Simulation summary

Within MGGAC, triclinic Ge3Se4O2 [P1, triclinic] (-1.2% biaxial strain parallel to (010)) is found to have a calculated band gap of 2.3 eV.
monoclinic ordered Mg1.5Zn0.5OS [C2, monoclinic] was studied in HSE06, where its calculated band gap equals 3.5 eV.
Gd3KNa2S6 [C2/m] was studied in v2-sregTM, where its magnetic moment equals 1.8 μB/atom.
trigonal Cs4Sn3PbSb4 [P3m1, trigonal] (-0.8% biaxial strain parallel to (10-10)) was studied in TASK, where its calculated smallest direct gap equals 0.741 eV.